Calculated properties

scalar-relativistic Hartree-Fock gives a two-atom system of uncharged Si and Sr in free space (lowest electronic state found, relative to the separate atoms) (remark: not checked against measurements) a V(r = 1.8 Å) of 7.339 eV, a V(r = 2 Å) of 4.196 eV, a V(r = 2.2 Å) of 1.818 eV, a V(r = 2.4 Å) of 0.116 eV and a V(r = 2.6 Å) of -0.804 eV. r2SCAN with a full core hole gives an O atom (neighbours Zn at 1.95 Å (which has 4 O), In at 2.01 Å (4 O), In at 2.09 Å (5 O)) in amorphous InGaZnO4 generated with a cooling rate of 3 K/ps (defect-free, quenched sample 2, 1 eV broadening, energy scale calibrated to ZnO's measured peak) (remark: not checked against measurements; a learned potential made the glass) an oxygen K-edge photoabsorption cross section at peak 1 of 2 of 1.00 Mb and a σ_peak (O K-edge, 2nd of 2 peaks) of 0.68 Mb. r2SCAN gives an O atom (bonded to 2 In and 2 Zn; 3.52 Å from the defect) at an O vacancy (charge 0; the missing O was bonded to 3 In and 1 Zn; nearest metals In at 1.8 Å, Zn at 1.8 Å, In at 2.5 Å, In at 3.1 Å and Zn at 3.6 Å) in amorphous In-Ga-Zn-O (In:Ga:Zn = 4:2:3) (remark: not checked against measurements; a learned potential made the glass; with the core hole its sign may differ) a ΔE_B(O 1s, initial state) with respect to the pristine-film O average of 0.14 eV and an O 1s binding energy shift without final-state effects, relative to the same atom in the absence of the defect of -0.08 eV. r2SCAN+rVV10 gives tetragonal (P42/nmc) Hf0.5Zr0.5O2 with Y on 6.25% of the cation sites and compensating vacancies on 1.56% of the O sites (clamped to the polar phase's (111) plane at 0% biaxial strain, in its own lowest orientation, one quasi-random Hf15Zr15Y2O63 cell) (remark: this method missed its lab check) an energy above the polar Pca2_1 film of 21.4 meV per formula unit. rev-vdW-DF2 gives a freestanding 2H-phase WTe2 monolayer with two neighboring Te vacancies in the same Te plane (remark: such values missed their lab check) a charge-state transition level (+/0) referenced to the VBM of -0.29 eV, a charge-state transition level (+/0) under the CBM of 1.38 eV, a vacuum-referenced (+1/0) charge transition level of -5.18 eV, a charge-state transition level (0/-) referenced to the VBM of 0.65 eV, a charge-state transition level (0/-) under the CBM of 0.45 eV and a vacuum-referenced (0/-1) charge transition level of -4.25 eV. scalar-relativistic r2SCAN gives an isolated pair of neutral W and Re atoms (lowest electronic state found, head-on collision, by centre-of-mass energy) (remark: not checked against measurements; lacks spin-orbit coupling, which matters here) a r_min at 1 eV of 1.698 angstrom, a r_min at 3 eV of 1.653 angstrom, a r_min at 10 eV of 1.549 angstrom, a r_min at 30 eV of 1.399 angstrom and a r_min at 100 eV of 1.189 angstrom. harmonic transition-state theory on r2SCAN+rVV10//rev-vdW-DF2 gives the reaction AlBr2Cl* → AlBr2* + Cl* on Al-terminated Al3Ta(110) (remark: the same calculation in rev-vdW-DF2 missed its lab check on barriers; no saddle was found on the path) a log10 k_fwd (s⁻¹) at 200 °C of 8.4, a log10 k_fwd (s⁻¹) at 300 °C of 9.4, a log10 k_fwd (s⁻¹) at 400 °C of 10.1 and a log10 of the reactive sticking probability at 300 °C of 0.0. LAK on r2SCAN geometries gives a Zn atom (bonded to 5 O; to 4 O without the defect; 3.72 Å from the defect) at interstitial H (charge -1; as H on metal; nearest metals Zn at 1.6 Å, Zn at 1.6 Å, Zn at 2.6 Å, Zn at 2.8 Å and Zn at 3.5 Å) in amorphous Ga-Zn oxide (Ga:Zn = 1:2) (remark: such values missed their lab check; a learned potential made the glass; usually not the lowest form at this charge; includes a lasting rearrangement of the glass) a ⁶⁷Zn quadrupole coupling C_Q (eQV_zz/h) of 41.1 MHz. PBE0-D3(BJ)//ωB97X-D3(BJ) gives the gas-phase dissociation n-Si4H10 → SiH3SiH2SiH2SiH2 + H (parent molecule: tetrasilane) (remark: not checked against measurements) a bond cleavage energy at 0 K of 3.55 eV. rev-vdW-DF2//r2SCAN+rVV10 gives the reaction Ga* + 3 F* + 2 NMe3(g) → Ga vacancy + GaF3(NMe3)2(g) at a top Ga atom (originally bonded to 3 F and 2 O) on fluorinated β-Ga2O3(010), with 11.6 F per nm² (1.37 nm² cell) (remark: not checked against measurements; the surface is metastable, as it has a lower form) a net reaction energy per atom removed of 1.22 eV. r2SCAN+rVV10 gives the band of the symmetric N-H stretch of weakly hydrogen-bonded NH2 bonded to Si (2 modes per cell) at the reacting site after the step N-MoF5* + N2H4 → N-MoF4(NHNH2)* + HF (earlier: MoF6 binds at N-H and loses F as HF; one surface proton had also moved) on β-Si3N4(0001) with 6.0 NH2 and 6.0 NH per nm² (1.5 nm² cell) (remark: such values missed their lab check in r2SCAN+rVV10; the product may have lower forms) a min. harmonic freq. in the band of 3490 cm-1 and a harmonic wavenumber of the highest mode in the band of 3511 cm-1. r2SCAN+rVV10 gives one Zn atom on substrate-free monolayer 1H-WS2 with an isolated O_S point defect in the top S sublayer (at the transition state for passing through) a r_min(Zn–W) of 2.46 angstrom and an E_def(sheet) of 7.22 eV.